Simulation summary

AlCs2FeO4 (F-43m, cubic) by r2SCAN+U -> net magnetic moment μ 0.0 μB per atom
Li8Ni19O27 (R3m, rhombohedral) by r2SCAN+U (remark: the magnetic order is undecided) -> net magnetic moment μ 0.6 μB per atom
B2Ta3 (P4/mbm, tetragonal) by PBE -> net magnetic moment μ 0.0 μB per atom
tetragonal strontium magnesium tungstate by r2SCAN+rVV10 -> net magnetic moment μ 0.0 μB per atom
CaGe2Ni2 (I4/mmm, tetragonal) by r2SCAN -> net magnetic moment μ 0.0 μB per atom
Ga2SSe (P63mc, hexagonal) by r2SCAN -> net magnetic moment μ 0.0 μB per atom
IrLi (P-6m2, hexagonal) by PBE -> net magnetic moment μ 0.0 μB per atom
KHgF3 (Pm-3m) by r2SCAN -> net magnetic moment μ 0.0 μB per atom
Cs3Sb2I9 (P-3m1) by PBE -> net magnetic moment μ 0.0 μB per atom
O3RaTi (Cmcm, orthorhombic) by r2SCANh -> net magnetic moment μ 0.0 μB per atom
Ca4Cu7P5 (R3m, rhombohedral) by r2SCAN -> net magnetic moment μ 0.0 μB per atom
B8Fe4Ti (Immm, orthorhombic) by r2SCAN -> net magnetic moment μ 0.0 μB per atom
CrCuSe4Sn (Imma, orthorhombic) by r2SCAN+rVV10 -> net magnetic moment μ 0.0 μB per atom
BeHfNi (P-62m, hexagonal) by r2SCAN -> net magnetic moment μ 0.0 μB per atom
N4TaU3 (I4/mmm, tetragonal) by r2SCAN -> net magnetic moment μ 0.6 μB per atom
LiBeSb (P63mc) by HSEsol -> net magnetic moment μ 0.0 μB per atom
FeF4 (iron tetrafluoride) (I4/m, tetragonal) by r2SCAN+U -> net magnetic moment μ 0.3 μB per atom
MgHgBr4 (R-3m) by HSE06+D3 -> net magnetic moment μ 0.0 μB per atom
O6Rb2ReTl (Fm-3m, cubic) by r2SCAN -> net magnetic moment μ 0.0 μB per atom
RbBiSe2 (R-3m) by PBE -> net magnetic moment μ 0.0 μB per atom
B2CCe (R-3m, rhombohedral) by PBE -> net magnetic moment μ 0.0 μB per atom
AlSb (aluminum antimonide) by HSEsol -> net magnetic moment μ 0.0 μB per atom
Ca2MnO3 (Fddd) by r2SCAN+U -> net magnetic moment μ 0.0 μB per atom
LiLuO6Ti2 (R3, rhombohedral) by r2SCAN -> net magnetic moment μ 0.0 μB per atom
Cl4In6S (P4/mnc, tetragonal) by r2SCAN+rVV10 -> net magnetic moment μ 0.0 μB per atom
Mo2O7Y2 pyrochlore by r2SCAN -> net magnetic moment μ 0.4 μB per atom
CoNiY (Imma, orthorhombic) by r2SCAN -> net magnetic moment μ 0.0 μB per atom
AlB2ClH12Sr2 (C2221, orthorhombic) by r2SCAN -> net magnetic moment μ 0.0 μB per atom
As6La9Ni2Te2 (R-3m, rhombohedral) by r2SCAN -> net magnetic moment μ 0.0 μB per atom
TmPdZn (P-62m) by PBE (remark: 4f moments left out) -> net magnetic moment μ 0.0 μB per atom
BaAl2Si2 (I4/mmm) by r2SCAN+rVV10 -> net magnetic moment μ 0.0 μB per atom
NiAs-type PtSn by rev-vdW-DF2 -> net magnetic moment μ 0.0 μB per atom